Compound & Symmetry & Case & Method & Result & experimental value \\
\hline
chalcopyrite CuGaS₂ & - & -2% uniaxial strain along [110] & HSE06 & lattice parameter a 5.305 Å; c 10.63 Å; calculated density 4.381 g cm⁻³; mean nearest-neighbor separation 2.289 Å; shortest S–neighbor distance in the first coordination shell 2.282 Å; longest center-to-vertex distance in the S coordination polyhedron 2.316 Å & unstrained CuGaS2 (chalcopyrite, I-42d): a = 5.34 Å (X-ray diffraction), density 4.38 g/cm³ (298 K) \\
intermetallic Ti₆IrCo & I4/mmm, tetragonal & - & PBEsol & lattice parameter a 4.248 Å; c 13.28 Å; calculated density 7.465 g cm⁻³; mean nearest-neighbor separation 2.654 Å; shortest Ti–neighbor distance in the first coordination shell 2.612 Å; longest center-to-vertex distance in the Ti coordination polyhedron 3.322 Å & - \\